Calculated properties

Si(100)-(2×1), with one H on each dimer atom, surface Si atom (bonded to H and 2 Si, and to Al of the adsorbate; 0.2 Å above the adsorbate-free surface's top heavy atom) beside reacted AlHMe2 (inserted into a surface Si-Si bond), coverage 0.85 per nm² by r2SCAN+rVV10 (remark: other products may be lower) -> Si–H bond length 1.51 Å, bonded Si–Si distance 2.36 Å, r(Si_surf–Al_ads) 2.48 Å